Simulation summary

formula & symmetry & system & theory & remark & result \\
\hline
Sr10MgRu4O20 & I4/m & at 600 K & r2SCAN meta-GGA & - & lattice thermal conductivity 2.2 W/(m K); isotopically pure lattice thermal conductivity 2.2 W/(m K); lattice thermal conductivity in 100 nm grains 1.9 W/(m K); lattice thermal diffusivity 0.78 mm²/s; isochoric heat capacity 2.86 MJ/(m³ K); heat capacity weighted anharmonic linewidth percent of frequency 5.8 \\
ZnMnIn2O6 & R3 & - & r²SCAN+U and HSE06 & signs depend on the cell's orientation & piezoelectric stress coefficient (e11) 0.39 C/m²; piezoelectric stress coefficient (e14) -0.14 C/m²; piezoelectric stress coefficient (e15) 0.57 C/m²; piezoelectric stress coefficient (e22) 0.21 C/m²; piezoelectric stress coefficient (e31) 1.08 C/m²; piezoelectric stress coefficient (e33) 2.19 C/m² \\
GeVO4 & I-4 & - & r²SCAN+U & - & vibrational free energy (50 K) 75 meV/atom; vibrational free energy (100 K) 73 meV/atom; vibrational free energy (200 K) 62 meV/atom; vibrational free energy (298 K) 44 meV/atom; vibrational free energy (600 K) -44 meV/atom; vibrational free energy (1000 K) -215 meV/atom \\
Ba4Te2SeS & P2/m & electrons & HSE06+SOC & - & Seebeck coefficient at 300 K (doping 1e+18 per cm³) -493 μV/K; Seebeck coefficient at 300 K (doping 1e+19 per cm³) -297 μV/K; Seebeck coefficient at 300 K (doping 1e+20 per cm³) -122 μV/K; Seebeck coefficient at 300 K (doping 1e+21 per cm³) -31 μV/K \\
ordered Cd0.5Zn0.5Se0.5S0.5 & P3m1 & - & r2SCAN meta-GGA & - & rms displacement along one axis at 0 K (Cd) 0.046 Å; rms displacement along one axis at 0 K (Zn) 0.049 Å; rms displacement along one axis at 0 K (Se) 0.043 Å; rms displacement along one axis at 0 K (S) 0.052 Å \\
InPS4 & I-4 & electron carriers & r²SCAN+SOC & - & Seebeck coefficient at 600 K (doping 1e+18 per cm³) -663 μV/K; Seebeck coefficient at 600 K (doping 1e+19 per cm³) -466 μV/K; Seebeck coefficient at 600 K (doping 1e+20 per cm³) -280 μV/K; Seebeck coefficient at 600 K (doping 1e+21 per cm³) -125 μV/K \\
LiBiPd2O4 & P4/nmm & - & r2SCAN meta-GGA & - & vibrational free energy (50 K) 64 meV/atom; vibrational free energy (100 K) 62 meV/atom; vibrational free energy (200 K) 52 meV/atom; vibrational free energy (298 K) 34 meV/atom; vibrational free energy (600 K) -56 meV/atom; vibrational free energy (1000 K) -231 meV/atom \\
CaIn2F8 & C2/m & electrons & r²SCAN+SOC & - & Seebeck coefficient at 300 K (doping 1e+18 per cm³) -424 μV/K; Seebeck coefficient at 300 K (doping 1e+19 per cm³) -232 μV/K; Seebeck coefficient at 300 K (doping 1e+20 per cm³) -79 μV/K \\
RbHoO2 & R-3m & - & r2SCAN meta-GGA & without LO-TO splitting & top optical phonon 487 cm-1 \\
ZnGaAlSe4 & I-4 & at 600 K & r2SCAN meta-GGA & - & median free path (heat carriers) 52 nm; median speed (heat carriers) 2.2 km/s; median lifetime (heat carriers) 22 ps \\
YIn(PO4)2 & I-4m2 & electrons & r²SCAN+SOC & - & highest power factor over relaxation time (300 K) 3.0 ×10¹⁰ W/(m K² s); highest power factor over relaxation time (600 K) 8.3 ×10¹⁰ W/(m K² s); highest power factor over relaxation time (900 K) 15 ×10¹⁰ W/(m K² s) \\
Ca2MnF6 & P42/mnm & - & r²SCAN+U & without LO-TO splitting & top optical phonon 470 cm-1 \\
monoclinic Gd2W3O12 & - & at 600 K & r2SCAN meta-GGA & - & lattice thermal conductivity 1.3 W/(m K); isotopically pure lattice thermal conductivity 1.3 W/(m K); lattice thermal conductivity in 100 nm grains 1.2 W/(m K); lattice thermal diffusivity 0.48 mm²/s; isochoric heat capacity 2.72 MJ/(m³ K); heat capacity weighted anharmonic linewidth percent of frequency 5.7 \\
elpasolite Cs2LiYCl6 & Fm-3m & electrons & r²SCAN+SOC & - & Seebeck coefficient at 300 K (doping 1e+18 per cm³) -647 μV/K; Seebeck coefficient at 300 K (doping 1e+19 per cm³) -449 μV/K; Seebeck coefficient at 300 K (doping 1e+20 per cm³) -259 μV/K; Seebeck coefficient at 300 K (doping 1e+21 per cm³) -108 μV/K \\
trigonal K1.5Na0.5CrO4 & - & p-type conduction & HSE06+SOC & - & Seebeck coefficient at 300 K (doping 1e+18 per cm³) 794 μV/K; Seebeck coefficient at 300 K (doping 1e+19 per cm³) 595 μV/K; Seebeck coefficient at 300 K (doping 1e+20 per cm³) 398 μV/K; Seebeck coefficient at 300 K (doping 1e+21 per cm³) 204 μV/K \\
Sb2OSeS & C2/m & - & r²SCAN+rVV10 & - & calculated least direct gap with spin-orbit coupling 1.18 eV \\